Calculated properties

compound  symmetry  theory  result
MgTi2Pd8  C2/m  r2SCAN meta-GGA  ΔE_f -0.6 eV per atom
DyPt2Ge2  I4/mmm  r2SCAN meta-GGA  interband part of Im ε(ω) at a photon energy of 3 eV 10; interband part of Im ε(ω) at a photon energy of 5 eV 8.7
Sr3SbI3  Pm-3m  r2SCAN+rVV10  m*_DOS (electrons) 1.0 mₑ; effective density of states at the conduction band edge at 300 K 2.6e+19 cm⁻³; CB1–CB2 separation 0.00 eV; effective mass (holes) 0.49 mₑ; valence-band density-of-states effective mass 0.94 mₑ; effective valence band density of states (300 K) 2.3e+19 cm⁻³
CaNi2RuGa4  R-3m  r2SCAN meta-GGA  Ca 3d projected DOS at the Fermi level (states/eV per Ca atom) 0.42; Ni 3d projected DOS at the Fermi level (states/eV per Ni atom) 0.49; Ru 4d projected DOS at the Fermi level (states/eV per Ru atom) 0.70; Ga 4s projected DOS at the Fermi level (states/eV per Ga atom) 0.041; Ga 4p projected DOS at the Fermi level (states/eV per Ga atom) 0.32
La2Ru2Ga  C2/c  r2SCAN meta-GGA  ⟨V_Bader⟩(La) 22.5 Å3; ⟨V_Bader⟩(Ru) 23.1 Å3; ⟨V_Bader⟩(Ga) 19.1 Å3
Sr2CaTe3  Immm  r2SCAN+rVV10  magnitude of the Ca quadrupole coupling constant 0.611 MHz; position of the highest-frequency peak in the calcium NQR spectrum 0.129 MHz
MnRh5S  P4/mmm  r2SCAN meta-GGA  reflectivity (450 nm) 60 %; reflectivity (550 nm) 58 %; reflectivity (633 nm) 59 %; reflectivity (650 nm) 61 %
FePd5Te  P4/mmm  r2SCAN meta-GGA  maximum spin moment within an atomic sphere 3.63 Bohr magnetons